Calculated properties

Q: What does SOGGA give for orthorhombic NbTi (Imma, no. 74)?
A: The calculated band gap is 0.00 eV.

Task: estimate the HSE06 result for cubic InV6Sb (Pm-3, no. 200).
Answer: calculated band gap 0.00 eV

Q: What does HSE06 give for BeTe (F-43m)?
A: The calculated band gap is 2.72 eV.
Experimentally, it has a band gap of 2.8 eV.

Task: estimate the DD-r2SCANH result for orthorhombic In4TlI5 (Immm, no. 71).
Answer: calculated band gap 1.72 eV

Task: estimate the LDA result for orthorhombic TlTeS (Cmcm, no. 63) (4.5 GPa).
Answer: calculated band gap 0.00 eV

Task: estimate the HSE06 result for orthorhombic NbTaN2 (Amm2, no. 38).
Answer: calculated band gap 0.00 eV

Task: estimate the LDA result for orthorhombic YScN2 (Cmmm, no. 65) (with the lattice vectors of ScInN2).
Answer: calculated band gap 0.00 eV

Task: estimate the RS-DDH result for HgGaI4 (P-1).
Answer: calculated band gap 3.17 eV